Computed values

* InGaZnO4 (amorphous, low density, 4.75 g/cm³), Zn atom (bonded to 4 O at 1.90 to 2.07 Å), pristine, quenched model 8: HSE06 on r2SCAN geometries (remark: such values missed their lab check; a learned potential made the glass) ⁶⁷Zn quadrupole coupling constant (C_Q) 21.8 MHz
* amorphous In-Zn oxide (In:Zn = 1:5), Zn atom (bonded to 4 O at 1.89 to 2.31 Å), defect-free, quenched sample 2: r2SCAN with semicore states (remark: such values missed their lab check; a learned potential made the glass; the sign means little, as η is near 1) ⁶⁷Zn quadrupole coupling constant (C_Q) 37.6 MHz
* amorphous 1:1:2 indium-gallium-zinc oxide, Zn atom (with a share of the trapped electrons; neighbours O at 1.93, 2.05 and 2.25 Å; nearest metal Ga at 2.41 Å; 4.02 Å from the defect) at interstitial H (charge -1; as a hydroxyl; nearest metals Zn at 2.3 Å, Zn at 2.3 Å, Ga at 2.5 Å, Ga at 2.8 Å and In at 3.0 Å): HSE06 on r2SCAN geometries (remark: such values missed their lab check; a learned potential made the glass; metals trap two of the electrons, and in HSE06 such forms are almost never as stable as charge +1) ⁶⁷Zn quadrupole coupling constant (C_Q) 30.8 MHz, asymmetry parameter of the nuclear quadrupole interaction 0.85
* amorphous ternary oxide containing indium and zinc in a mole ratio of 1 to 1, Zn atom (bonded to 4 O; 3.96 Å from the defect) at an O vacancy (charge 0; the missing O was bonded to 2 In and 1 Zn; nearest metals In at 1.7 Å, Zn at 2.0 Å, In at 2.2 Å, In at 3.1 Å and Zn at 3.8 Å): DFT (r2SCAN) (remark: such values missed their lab check; a learned potential made the glass) ⁶⁷Zn quadrupole coupling constant (C_Q) -13.8 MHz, asymmetry parameter of the nuclear quadrupole interaction 0.80
* amorphous 2:1:2 indium-gallium-zinc oxide, Zn atom (bonded to 4 O at 1.93 to 2.08 Å), pristine, quenched model 3: r2SCAN with semicore states (remark: such values missed their lab check; a learned potential made the glass; the sign means little, as η is near 1) ⁶⁷Zn quadrupole coupling constant (C_Q) -26.8 MHz
* amorphous 1:3:2 indium-gallium-zinc oxide, Zn atom (bonded to 4 O at 1.95 to 2.05 Å), pristine, quenched model 1: DFT (r2SCAN) (remark: such values missed their lab check; a learned potential made the glass) ⁶⁷Zn quadrupole coupling constant (C_Q) 20.7 MHz, asymmetry parameter of the nuclear quadrupole interaction 0.54
* amorphous 1:1:4 indium-gallium-zinc oxide, Zn atom (bonded to 4 O at 1.90 to 2.03 Å) (the lower in coupling of 2 such), pristine, quenched model 3: DFT (r2SCAN) (remark: such values missed their lab check; a learned potential made the glass; the sign means little, as η is near 1) ⁶⁷Zn quadrupole coupling constant (C_Q) -20.0 MHz, asymmetry parameter of the nuclear quadrupole interaction 0.99
* amorphous In-Ga-Zn oxide (In:Ga:Zn = 5:1:6), Zn atom (bonded to 5 O at 1.94 to 2.33 Å), defect-free, quenched sample 1: LAK on r2SCAN geometries (remark: such values missed their lab check; a learned potential made the glass) ⁶⁷Zn quadrupole coupling constant (C_Q) -20.8 MHz
* amorphous Ga-Zn oxide (Ga:Zn = 1:5), Zn atom (bonded to 4 O at 1.95 to 2.10 Å), defect-free, quenched sample 1: DFT (r2SCAN) (remark: such values missed their lab check; a learned potential made the glass) ⁶⁷Zn quadrupole coupling constant (C_Q) 17.9 MHz, asymmetry parameter of the nuclear quadrupole interaction 0.59
* amorphous 1:2:1 indium-gallium-zinc oxide, Zn atom (bonded to 4 O; 2.49 Å from the defect) at an O vacancy holding two H (charge +2; as one H on metal and a hydroxyl; the missing O was bonded to 1 In, 2 Ga and 1 Zn; nearest metals Zn at 1.8 Å, In at 2.0 Å, Ga at 2.4 Å, Ga at 2.8 Å and Ga at 3.2 Å): HSE06 on r2SCAN geometries (remark: such values missed their lab check; a learned potential made the glass; includes a lasting rearrangement of the glass) ⁶⁷Zn quadrupole coupling constant (C_Q) 14.4 MHz
* amorphous In-Ga-Zn oxide (In:Ga:Zn = 4:1:1), Zn atom (bonded to 4 O; 2.31 Å from the defect) at interstitial H (charge -1; as a hydroxyl; nearest metals Zn at 2.3 Å, Ga at 2.5 Å, In at 2.5 Å, Zn at 2.7 Å and Ga at 2.8 Å): LAK on r2SCAN geometries (remark: such values missed their lab check; a learned potential made the glass; it may ionize in a larger cell; metals trap two of the electrons, and in HSE06 such forms are almost never as stable as charge +1) ⁶⁷Zn quadrupole coupling constant (C_Q) 21.5 MHz
* amorphous In-Ga-Zn oxide (In:Ga:Zn = 3:1:2), Zn atom (bonded to 4 O; 3.41 Å from the defect) at an O vacancy holding two H (charge +2; as one H on metal and a hydroxyl; the missing O was bonded to 2 In and 1 Ga; nearest metals In at 2.1 Å, In at 2.4 Å, Ga at 2.4 Å, Ga at 3.2 Å and Zn at 3.5 Å): DFT (r2SCAN) (remark: such values missed their lab check; a learned potential made the glass) ⁶⁷Zn quadrupole coupling constant (C_Q) 27.1 MHz, asymmetry parameter of the nuclear quadrupole interaction 0.64
* amorphous ternary oxide containing indium and zinc in a mole ratio of 1 to 3, Zn atom (bonded to 4 O; 3.09 Å from the defect) at interstitial H (charge +1; as a hydroxyl; nearest metals Zn at 2.3 Å, In at 2.7 Å, Zn at 2.7 Å, Zn at 2.8 Å and In at 2.8 Å): LAK on r2SCAN geometries (remark: such values missed their lab check; a learned potential made the glass) ⁶⁷Zn quadrupole coupling constant (C_Q) 26.7 MHz
* amorphous ternary oxide containing indium and zinc in a mole ratio of 2 to 1, Zn atom (bonded to 4 O; 2.76 Å from the defect) (the lower in coupling of 2 such) at an O vacancy holding two H (charge +2; as one H on metal and a hydroxyl; the missing O was bonded to 2 In and 2 Zn; nearest metals In at 2.0 Å, Zn at 2.1 Å, In at 2.7 Å, Zn at 3.3 Å and Zn at 3.4 Å): HSE06 on r2SCAN geometries (remark: such values missed their lab check; a learned potential made the glass) ⁶⁷Zn quadrupole coupling constant (C_Q) -33.8 MHz
* amorphous In-Ga-Zn oxide (In:Ga:Zn = 1:3:6), Zn atom (bonded to 4 O; 3.14 Å from the defect) at an O vacancy (charge 0; the missing O was bonded to 2 Ga and 1 Zn; nearest metals Ga at 1.3 Å, Ga at 1.7 Å, Zn at 2.3 Å, Ga at 3.1 Å and Zn at 3.1 Å): HSE06 on r2SCAN geometries (remark: such values missed their lab check; a learned potential made the glass) ⁶⁷Zn quadrupole coupling constant (C_Q) -23.4 MHz
* amorphous Ga-Zn oxide (Ga:Zn = 1:2), Zn atom (bonded to 4 O; to 5 O without the defect; 2.30 Å from the defect) at an O vacancy holding two H (charge +2; as one H on metal and a hydroxyl; the missing O was bonded to 2 Ga and 1 Zn; nearest metals Ga at 1.8 Å, Ga at 1.9 Å, Zn at 2.3 Å, Zn at 2.7 Å and Zn at 3.6 Å): DFT (r2SCAN) (remark: such values missed their lab check; a learned potential made the glass) ⁶⁷Zn quadrupole coupling constant (C_Q) 47.3 MHz, asymmetry parameter of the nuclear quadrupole interaction 0.45
* amorphous In-Ga-Zn oxide (In:Ga:Zn = 2:1:3), Zn atom (bonded to 4 O at 1.92 to 1.98 Å), defect-free, quenched sample 1: r2SCAN with semicore states (remark: such values missed their lab check; a learned potential made the glass) ⁶⁷Zn quadrupole coupling constant (C_Q) 12.3 MHz
* amorphous In-Zn oxide (In:Zn = 1:2), Zn atom (bonded to 4 O at 1.92 to 2.05 Å), defect-free, quenched sample 2: r2SCAN with semicore states (remark: such values missed their lab check; a learned potential made the glass) ⁶⁷Zn quadrupole coupling constant (C_Q) 29.6 MHz